| crystal | space group | system | functional | remark | surface energy [J/m²] | measured |
|---|---|---|---|---|---|---|
| BaAg2TiS4 | I222 | (010) surface, 10.5 Å film | PET-OMat-S (machine-learned potential) | - | 0.17 | - |
| Pd2GeSi | P4/mmm | (110) surface, 8.6 Å film | PET-MAD-S 1.6 (machine-learned potential) | - | 0.78 | - |
| hexagonal YGa₂(112̄0) slab | P6/mmm | 10.6 Å film | GGA-PBEsol | doubtful: it includes the strain energy of another functional's geometry | 1.48 | - |
| tetragonal PdNiGe(100) slab | P4/nmm | 7.3 Å film | GGA-PBE | - | 1.44 | - |
| rhombohedral Li₃ZnSn(112̄0) slab | R3m | 4.6 Å film | SevenNet-0 (machine-learned potential) | - | 0.56 | - |
| TiAl2 | Cmmm | (010) surface, 17.9 Å film | GGA-PBE | doubtful: it includes the strain energy of another functional's geometry | 1.53 | - |
| CoNi2Si6 | Immm | (100) surface, 5.7 Å film | GGA-PBEsol | - | 1.77 | - |
| Li3PS2Se2 | P-421m | (100) surface, 15.4 Å film | DFT-LDA | doubtful: it includes the strain energy of another functional's geometry | 0.37 | - |
| monoclinic GaBAl₂As₂Sb₂(010) slab | Cm | 10.0 Å film | DFT-LDA | doubtful: it includes the strain energy of another functional's geometry | 0.73 | - |
| cubic cesium silicofluoride (Cs₂SiF₆) | Fm3̄m | (110)-oriented surface, 12.5 Å film | PET-OMAD-S (machine-learned potential) | - | 0.14 | - |
| Zr | Fm-3m | (001) surface, 8.9 Å film | DFT-LDA | doubtful: it includes the strain energy of another functional's geometry | 1.66 | Zr (α (hcp), P63/mmc): mean surface energy 1.9 J/m² |
| Rb2NiF6 | Fm-3m | (110) surface, 5.9 Å film | GGA-PBE | doubtful: it includes the strain energy of another functional's geometry | 0.19 | - |
| tetragonal RbLiS(100) slab | P4/nmm | 6.5 Å film | GGA-PBE | doubtful: it includes the strain energy of another functional's geometry | 0.42 | - |
| rhombohedral Li₂Ag(112̄0) slab | R3m | 7.4 Å film | MACE-MPA-0 (machine-learned potential) | - | 0.56 | - |
| monoclinic MgZn₂S₃(010) slab | Cc | 11.5 Å film | GGA-PBEsol | doubtful: it includes the strain energy of another functional's geometry | 0.66 | - |
| fcc aluminium(111) slab | - | 20.9 Å film | MEAM (force field) | - | 0.63 | Al (fcc, Fm-3m): mean surface energy 1.14 J/m² |
| orthorhombic NiIrSi₂(100) slab | Pmn2₁ | 6.9 Å film | PET-OMat-S (machine-learned potential) | - | 1.85 | - |
| beta-antimony dioxide(001) slab | C2/c | 14.3 Å film | GGA-PBEsol | doubtful: the cells may differ in a second way, such as a distortion that only some of them made, so their differences needn't come from the stated change | 1.56 | - |
| orthorhombic TiWO₅(100) slab | Pmn2₁ | 5.7 Å film | MACE-MPA-0 (machine-learned potential) | - | 0.59 | - |
| cubic Fe₃Ge(111) slab | Pm3̄m | 6.2 Å film | GGA-PBE | doubtful: it includes the strain energy of another functional's geometry | 1.48 | - |
| Cu2GeSe3 | Cc | (010) surface, 11.8 Å film | r2SCAN meta-GGA | doubtful: it includes the strain energy of another functional's geometry | 0.41 | - |
| hexagonal zirconium(III) nitride (ZrN) | P6₃/mmc | (101̄0)-oriented surface, 10.9 Å film | DFT-LDA | - | 2.59 | - |
| ScAu3 | P63/mmc | (0001) surface, 12.0 Å film | DFT-LDA | doubtful: it includes the strain energy of another functional's geometry | 1.44 | - |
| trigonal Li₂HfN₂(101̄1) slab | P3̄m1 | 5.0 Å film | GGA-PBE | - | 1.30 | - |
| CdBe4S3Se2 | R3m | (11-20) surface, 3.6 Å film | GGA-PBEsol | - | 0.36 | - |
| C40 vanadium disilicide(0001) slab | P6₄22 | 10.6 Å film | PW91 | doubtful: it includes the strain energy of another functional's geometry | 2.09 | - |
| orthorhombic ordered NiGe₀.₅Si₀.₅(100) slab | Pmn2₁ | 6.7 Å film | GGA-PBEsol | - | 1.90 | - |
| arsenopyrite iron arsenide sulfide(001) slab | - | 5.3 Å film | GGA-PBE | doubtful | 0.94 | - |
| body-centered cubic molybdenum(110) slab | - | 20.1 Å film | GGA-PBE | - | 2.86 | Mo (bcc, Im-3m): mean surface energy 2.2 J/m² |
| monoclinic ordered NbAs₀.₅P₀.₅(010) slab | Pc | 14.3 Å film | r²SCAN+D3(BJ)-ATM | - | 2.23 | - |
| TiO2 | Pnma | (001) surface, 9.0 Å film | CHGNet 0.3.0 (machine-learned potential) | - | 0.69 | TiO2 (rutile, P42/mnm): mean surface energy 2.2 J/m² (surface enthalpy) |
| TiPtSi | Pnma | (001) surface, 7.4 Å film | GGA-PBE | - | 2.21 | - |